Computed values

With HSE06-D3(BJ), we obtain for the band of the antisymmetric Si-N stretch of NH bonded to two Si (mixed with the bend of OH bonded to Si; one mode per cell) at the reacting site after the step O-H* + HfCl4 → O-HfCl3* + HCl on β-phase Si3N4 (0001) surface with areal densities of 6.0 OH/nm² and 6.0 NH/nm² (1.5 nm² cell) (remark: the product may have lower forms) a bond length averaged over the stretching bonds of 1.698 Å.
With rev-vdW-DF2, we obtain for the band of the Si-O stretch of OH bonded to Si (mixed with the bend of OH bonded to Si; motion of the slab's own bonds; the lower in wavenumber of 2 such; one mode per cell) at the reacting site before the step O-MoOCl3* + H2S → O-MoOCl2(SH)* + HCl (earlier: MoOCl4 binds at O-H and loses Cl as HCl) on hydroxylated α-cristobalite SiO2(101) (single silanols, 4.9 OH/nm²) (1.6 nm² cell) a bond length averaged over the stretching bonds of 1.645 Å.